{"formula": "trigonal potassium neodymium cadmium chloride (KNdCdCl6)", "sg": "P-31c, No. 163", "xc": "r²SCAN+rVV10", "conduction-band density-of-states effective mass [m₀]": 1.7, "electron effective density of states (Nc) at room temperature [cm^-3]": 5.4e+19, "energy separation to the next conduction band [eV]": 0.00, "hole effective mass [m₀]": 12, "effective hole mass for density of states calculations [m₀]": 22, "effective density of states for holes at room temperature [cm^-3]": 2.7e+21}
{"formula": "triclinic C16H17IN2O3", "sg": "P-1, No. 2", "xc": "r²SCAN+rVV10", "conduction-band density-of-states effective mass [m₀]": 5.1, "electron effective density of states (Nc) at room temperature [cm^-3]": 2.9e+20, "energy separation to the next conduction band [eV]": 0.00, "hole effective mass [m₀]": 16, "effective hole mass for density of states calculations [m₀]": 12, "effective density of states for holes at room temperature [cm^-3]": 1.1e+21}
{"formula": "tetragonal ordered Ba0.8Ca0.2ZrO3", "sg": "P4/m, No. 83", "xc": "DFT (r2SCAN)", "conduction-band density-of-states effective mass [m₀]": 1.5, "electron effective density of states (Nc) at room temperature [cm^-3]": 4.4e+19, "energy separation to the next conduction band [eV]": 0.00, "hole effective mass [m₀]": 2.2, "effective hole mass for density of states calculations [m₀]": 6.3, "effective density of states for holes at room temperature [cm^-3]": 4e+20}
{"formula": "perovskite KNiF3", "sg": "Pm-3m", "xc": "r²SCAN+U", "conduction-band density-of-states effective mass [m₀]": 5.0, "electron effective density of states (Nc) at room temperature [cm^-3]": 2.8e+20, "energy difference from the first conduction band to the next with the same spin [eV]": 0.35, "hole effective mass [m₀]": 15, "effective hole mass for density of states calculations [m₀]": 42, "effective density of states for holes at room temperature [cm^-3]": 6.7e+21}
{"formula": "tetragonal Ba2Cu2TeSF2", "sg": "P4mm, No. 99", "xc": "DFT (r2SCAN)", "conduction-band density-of-states effective mass [m₀]": 0.52, "electron effective density of states (Nc) at room temperature [cm^-3]": 9.5e+18, "energy separation to the next conduction band [eV]": 0.32, "hole effective mass [m₀]": 0.90, "effective hole mass for density of states calculations [m₀]": 3.5, "effective density of states for holes at room temperature [cm^-3]": 1.7e+20}
{"formula": "monoclinic calcium magnesium protactinium nitride (Ca3MgPa2N6)", "sg": "C2/m, No. 12", "xc": "DFT (r2SCAN)", "conduction-band density-of-states effective mass [m₀]": 1.2, "electron effective density of states (Nc) at room temperature [cm^-3]": 3.2e+19, "energy separation to the next conduction band [eV]": 0.26, "hole effective mass [m₀]": 1.6, "effective hole mass for density of states calculations [m₀]": 2.7, "effective density of states for holes at room temperature [cm^-3]": 1.1e+20}
{"formula": "rhombohedral thallium strontium selenide (Tl2SrSe2)", "sg": "R-3m, No. 166", "xc": "r²SCAN+rVV10", "conduction-band density-of-states effective mass [m₀]": 1.5, "electron effective density of states (Nc) at room temperature [cm^-3]": 4.8e+19, "energy separation to the next conduction band [eV]": 0.14, "hole effective mass [m₀]": 0.37, "effective hole mass for density of states calculations [m₀]": 0.36, "effective density of states for holes at room temperature [cm^-3]": 5.4e+18}
{"formula": "monoclinic thallium calcium cerium sulfide (Tl2CaCeS4)", "sg": "P2/m, No. 10", "xc": "r²SCAN+rVV10", "conduction-band density-of-states effective mass [m₀]": 19, "electron effective density of states (Nc) at room temperature [cm^-3]": 2.1e+21, "energy separation to the next conduction band [eV]": 0.00, "hole effective mass [m₀]": 0.67, "effective hole mass for density of states calculations [m₀]": 0.77, "effective density of states for holes at room temperature [cm^-3]": 1.7e+19}
{"formula": "CsRuIO6", "sg": "P312", "xc": "DFT (r2SCAN)", "conduction-band density-of-states effective mass [m₀]": 12, "electron effective density of states (Nc) at room temperature [cm^-3]": 1e+21, "energy difference from the first conduction band to the next with the same spin [eV]": 0.00, "energy distance to the bottom of the conduction band of opposite spin [eV]": 1.10, "hole effective mass [m₀]": 1.6, "effective hole mass for density of states calculations [m₀]": 3.1}
{"formula": "zinc blende AlP", "sg": "F-43m, No. 216", "xc": "DFT (r2SCAN)", "conduction-band density-of-states effective mass [m₀]": 0.77, "electron effective density of states (Nc) at room temperature [cm^-3]": 1.7e+19, "energy separation to the next conduction band [eV]": 0.91, "hole effective mass [m₀]": 0.60, "effective hole mass for density of states calculations [m₀]": 2.4, "effective density of states for holes at room temperature [cm^-3]": 9.4e+19}
{"formula": "Zn2SiO4", "sg": "I-42d", "xc": "DFT (r2SCAN)", "conduction-band density-of-states effective mass [m₀]": 0.36, "electron effective density of states (Nc) at room temperature [cm^-3]": 5.4e+18, "energy separation to the next conduction band [eV]": 3.79, "hole effective mass [m₀]": 5.2, "effective hole mass for density of states calculations [m₀]": 15, "effective density of states for holes at room temperature [cm^-3]": 1.5e+21}
{"formula": "tetragonal rubidium potassium magnesium chloride (RbKMgCl4)", "sg": "I4mm, No. 107", "xc": "r²SCAN+rVV10", "conduction-band density-of-states effective mass [m₀]": 0.42, "electron effective density of states (Nc) at room temperature [cm^-3]": 6.8e+18, "energy separation to the next conduction band [eV]": 0.93, "hole effective mass [m₀]": 3.8, "effective hole mass for density of states calculations [m₀]": 5.7, "effective density of states for holes at room temperature [cm^-3]": 3.4e+20}
{"formula": "P2N7H12Cl", "sg": "P-1", "xc": "r²SCAN+rVV10", "conduction-band density-of-states effective mass [m₀]": 0.49, "electron effective density of states (Nc) at room temperature [cm^-3]": 8.7e+18, "energy separation to the next conduction band [eV]": 1.21, "hole effective mass [m₀]": 4.3, "effective hole mass for density of states calculations [m₀]": 5.9, "effective density of states for holes at room temperature [cm^-3]": 3.6e+20}
{"formula": "rhombohedral rubidium magnesium cadmium arsenide (RbMg2Cd2As3)", "sg": "R-3m, No. 166", "xc": "r²SCAN+rVV10", "conduction-band density-of-states effective mass [m₀]": 0.084, "electron effective density of states (Nc) at room temperature [cm^-3]": 6.1e+17, "energy separation to the next conduction band [eV]": 0.22, "hole effective mass [m₀]": 0.40, "effective hole mass for density of states calculations [m₀]": 0.92, "effective density of states for holes at room temperature [cm^-3]": 2.2e+19}
{"formula": "Ca2MnN3", "sg": "C2/c", "xc": "DFT (r2SCAN)", "conduction-band density-of-states effective mass [m₀]": 1.9, "electron effective density of states (Nc) at room temperature [cm^-3]": 6.5e+19, "energy difference from the first conduction band to the next with the same spin [eV]": 0.07, "hole effective mass [m₀]": 2.6, "effective hole mass for density of states calculations [m₀]": 2.9, "effective density of states for holes at room temperature [cm^-3]": 1.3e+20}
{"formula": "rhombohedral lithium copper nitride (Li7Cu2N3)", "sg": "R-3m, No. 166", "xc": "DFT (r2SCAN)", "conduction-band density-of-states effective mass [m₀]": 0.59, "electron effective density of states (Nc) at room temperature [cm^-3]": 1.1e+19, "energy separation to the next conduction band [eV]": 2.06, "hole effective mass [m₀]": 1.7, "effective hole mass for density of states calculations [m₀]": 2.8, "effective density of states for holes at room temperature [cm^-3]": 1.2e+20}